* diamond cubic Si, niobium on a lattice site (NbSi), charge 0, spin 1/2, about D2d symmetry, nucleus: Nb with 4 Si at 2.51 to 2.52 Å, part of the defect and with the most spin: r2SCAN on HSE06 geometries (remark: transition-metal guests' couplings missed their lab check; the orbital term is left out, and may be large; in a test radical the isotropic part was over 25% off the all-electron value) A_dip(⁹³Nb) in the convention A∥ = A_iso + 2A_dip -46.2 MHz